Calculated properties

## CaH$_2$At$_2$ (C2/m)
r2SCAN+rVV10 results
enthalpy of formation: -0.9 eV/atom

## C$_{17}$H$_{11}$NO$_4$ (P$\bar{1}$)
r2SCAN+rVV10 results
mean C Bader volume: 9.2 Å3
mean H Bader volume: 6.1 Å3
mean O Bader volume: 17.4 Å3
mean N Bader volume: 10.8 Å3

## BaCo$_2$Ga$_2$ (Fddd)
r2SCAN results
remark: metallic, and in good metals electrons carry most of the heat
Pugh's ratio B/G: 2.80
v$_l$: 3.58 km s⁻¹
shear wave velocity: 1.76 km s⁻¹
average speed of sound: 1.98 km s⁻¹
Debye temp.: 216 K
minimum lattice contribution to the thermal conductivity: 0.53 W/m-K

## Y$_2$CrO$_6$ (I$\bar{4}$2m)
r2SCAN results
Cr–O nearest-neighbor distance: 1.64 Å
Y–O nearest-neighbor distance: 2.27 Å